{"compound": "orthorhombic ZrGeTe₄", "space_group": "#36", "method": "r2SCAN", "magnetic moment per atom [μB/atom]": 0.00}
{"compound": "La2Si2O7", "space_group": "C2/m", "method": "HSE06", "calculated lowest direct bandgap [eV]": 6.30}
{"compound": "rhombohedral TlZn₃GaO₆", "space_group": "#160", "method": "r²SCAN+rVV10", "mean atomic volume [A^3/atom]": 12.0}
{"compound": "tetragonal K₂TaO₃F", "space_group": "#107", "method": "r2SCAN", "magnetic moment per atom [μB/atom]": 0.00}
{"compound": "triclinic Li₂CoW₂O₈", "space_group": "#2", "method": "r²SCAN+U", "maximum magnetic moment on an individual atom [Bohr magnetons]": 2.61, "μ0M [T]": 0.00, "energy of the lowest non-ferromagnetic order relative to the ferromagnetic state [meV per magnetic atom]": -3}
{"compound": "orthorhombic CaIr₂In", "space_group": "#51", "method": "r2SCAN", "mean atomic volume [A^3/atom]": 20.6}
{"compound": "trigonal Pb₂BrF₃", "space_group": "#157", "method": "PBE", "volumetric mass density [g/cm3]": 7.21, "signed distance to the hull of all other phases (positive above) [meV/atom]": 27, "cohesion energy [eV atom⁻¹]": 3.78}
{"compound": "Rb2KSc(BO3)2", "space_group": "P-3m1", "method": "DD-r²SCANH with spin-orbit coupling", "calculated band-gap energy [eV]": 6.81}
{"compound": "tetragonal BaBiO₂I", "space_group": "#123", "method": "r²SCAN+rVV10", "magnetic moment per atom [μB/atom]": 0.00}
{"compound": "tetragonal ZrGa₃Al", "space_group": "#123", "method": "PBE", "mean atomic volume [A^3/atom]": 18.1}
{"compound": "KSb(BO3)2", "space_group": "R-3", "method": "r2SCAN", "volumetric mass density [g/cm3]": 3.68, "signed distance to the hull of all other phases (positive above) [meV/atom]": -9, "cohesion energy [eV atom⁻¹]": 5.50}
{"compound": "orthorhombic HfO₂", "space_group": "#31", "method": "r2SCAN", "magnetic moment per atom [μB/atom]": 0.00}